DFT results

Formula; System; Method; Remark; Energy stored in the relaxed damage [eV]
Al2O3; recoiling O atom, corundum lattice, 190-atom box at 0 K, 56.3 eV transferred to an atom with 4 bonds to Al, knock-on direction roughly 3° from [10-10], 39° from heading straight at a bonded atom, O atom 2.9 Å ahead lying 0.2 Å off the initial line of flight, single simulation; PBEsol on r²SCAN geometries; not checked against measurements; 10.62
SiO2; recoiling O atom, α-quartz structure, bonded to 2 Si, 180-atom cell at 0 K, kicked about 3° off the line of one of its bonds, away from that neighbour, 43° from pointing at a bonded neighbour, 109° from the c axis, on a line that passes 1.1 Å from the Si atom 1.2 Å ahead, one trajectory after a recoil of 18.8 eV; DFT (r2SCAN); not checked against measurements; 8.23